Simulation summary

- Sn3Pt2S10 (space group C2/m): DD-RSH-CAM calculated width of the largest electronic gap close to E_F 2.313 eV, calculated E_LUMO − E_HOMO 2.313 eV
- W2IrRh (space group I4/mmm), neutral W antisite on the Rh site, relative to the pure elements, supercell of 32 atoms: DFT-HSE06 (remark: doubtful: it includes the strain energy of another functional's geometry) defect formation enthalpy ΔH_f 2.00 eV
- LuH2O2Cl (space group P21/m): SCAN+rVV10 calculated direct gap E_g,dir 5.275 eV
- (100)-oriented Ca2Ir2In surface (space group P4/mbm), 10.3 Å thick film: DFT-HSE06 near-Fermi-level density of states (DOS, window half-width ≈ 0.2 eV) 0.352 states/eV per atom